Calculated properties

Q: What does PBEsol give for TiNbO₄ in Pca2₁, #29 (-2.4% equibiaxial strain in (100)) (remark: doubtful)?
A: The density of states within about 0.4 eV of the Fermi energy is 0.517 states/eV per atom and the spin polarisation near the Fermi level is 31.28 %.

Task: estimate the PBE result for Hf5NbCN5 in P3m1 (at 4 GPa).
Answer: density of states within about 0.4 eV of the Fermi energy 0.298 states/eV per atom

Q: What does PBE give for Ba₂LaFe₃O₉ in P3̄m1, #164?
A: The density of states within about 0.4 eV of the Fermi energy is 0.293 states/eV per atom, the spin polarisation near the Fermi level is -39.95 % and the highest spin magnetic moment among all atomic sites is 2.895 μ_B.

Q: What does GFN1-xTB (tight binding) give for NbW₂MoSe₈ in P3m1, #156 (-1.2% equibiaxial strain in (0001))?
A: The density of states within about 0.4 eV of the Fermi energy is 0.306 states/eV per atom, the strain energy is 2.826 meV/atom and the direction-averaged in-plane stress σip (positive for tension) is -2.055 GPa.

Q: What does PBE give for Ta₂W₂S₇Se in P3m1, #156?
A: The density of states within about 0.4 eV of the Fermi energy is 0.323 states/eV per atom.

Q: What does LAK give for Hf₃TiNb₂N₆ in P3̄m1, #164?
A: The density of states within about 0.4 eV of the Fermi energy is 0.349 states/eV per atom.

Task: estimate the revPBE result for HfNbO₄ in I4₁/amd, #141 (remark: doubtful: the average over energy may be far from the value at the Fermi level itself, and can even change the other way).
Answer: density of states within about 0.4 eV of the Fermi energy 0.625 states/eV per atom

Task: estimate the AM05 result for Ru2PtAg in P3m1 (at 12 GPa).
Answer: density of states within about 0.4 eV of the Fermi energy 0.667 states/eV per atom

Task: estimate the LDA result for Co₄GeSi₃ in P2₁, #4 (uniaxially strained by +0.5% along [001]).
Answer: density of states within about 0.4 eV of the Fermi energy 0.371 states/eV per atom

Q: What does WC give for Cu₆SeS₅ in P3m1, #156 (+4.5% shear, axes [0001] and [11̄00])?
A: The density of states within about 0.4 eV of the Fermi energy is 0.320 states/eV per atom.

Q: What does LDA give for HfNbV₂O₈ in C2/m, #12 (opposite spins on successive (110) layers) (remark: doubtful)?
A: The density of states within about 0.4 eV of the Fermi energy is 0.637 states/eV per atom.

Q: What does r2SCAN give for Ta₃NbC₄ in Fmmm, #69?
A: The density of states within about 0.4 eV of the Fermi energy is 0.304 states/eV per atom.